| Compound | Space group | Case | Functional | Remark | E_form [eV atom⁻¹] | lab value |
|---|---|---|---|---|---|---|
| HfTiNbN3 | Cmcm | - | DFT (PBEsol) | - | -1.71 | - |
| RhNi5Cu2Al8 intermetallic | Cmmm, no. 65 | - | SCAN | doubtful: it includes the strain energy of another functional's geometry | -0.74 | - |
| CoRuSi2Ge2 | R-3m, no. 166 | - | DFT (PBE) | - | -0.13 | - |
| YTlGe (yttrium thallium germanide) | Cmcm, no. 63 | - | DFT-LDA | - | -0.48 | - |
| GeC | P3m1, no. 156 | - | r2SCAN meta-GGA | - | 0.31 | - |
| AlTaO4 | Pbcn | - | DFT (PBEsol) | - | -3.03 | - |
| ZrGeO4 | P4/nbm, no. 125 | - | SevenNet-0 (machine-learned potential) | - | -2.50 | - |
| NiCu5 | R-3m | - | DFT (PBE) | - | 0.41 | - |
| CrTaC2 (chromium tantalum carbide) | R-3m, no. 166 | FM state | r2SCAN meta-GGA | doubtful | -0.35 | - |
| B2NP | P-6m2 | - | DFT-LDA | - | 0.02 | - |
| HfRhSi | P-62m | - | LAK | - | -1.04 | - |
| Co3Sn2Te2 (cobalt tin telluride) | R-3m, no. 166 | - | SevenNet-0 (machine-learned potential) | - | -0.12 | - |
| Ga2Al2Sb3As | R3m | - | SCAN | doubtful: it includes the strain energy of another functional's geometry | -0.21 | - |
| Sc2InN3 | P-3m1 | - | DFT (PBEsol) | - | -1.32 | - |
| TiNb2TaSi4 (titanium niobium tantalum silicide) | Pmm2, no. 25 | - | SCAN | doubtful: it includes the strain energy of another functional's geometry | -0.35 | - |
| AgCuHg intermetallic | Imma, no. 74 | - | DFT (PBE) | doubtful: it includes the strain energy of another functional's geometry | 0.18 | - |
| Pb3ZrSn2O9 | P4mm | - | r2SCAN meta-GGA | doubtful: it includes the strain energy of another functional's geometry | -1.95 | - |
| Zn3Ag3AsP2 | P-6, no. 174 | - | DFT (PBEsol) | - | 0.16 | - |
| CoNi intermetallic | P63/mmc, no. 194 | - | r2SCAN meta-GGA | - | 0.00 | - |
| GaS | Fm-3m | - | vdW-DF-cx | - | -0.53 | GaS (P63/mmc): formation enthalpy -196 kJ/mol |
| In2Ga2SeTe3 | Fmm2 | - | RPBE | - | -0.31 | - |
| SnSi3O8 | P3m1 | - | r2SCAN+rVV10 | - | -2.52 | - |
| HfMoSi (hafnium molybdenum silicide) | Pnma, no. 62 | - | AM05 | - | -0.77 | - |
| CaZrPt6B (calcium zirconium platinum boride) | P4mm, no. 99 | - | DFT (PBEsol) | - | -0.85 | - |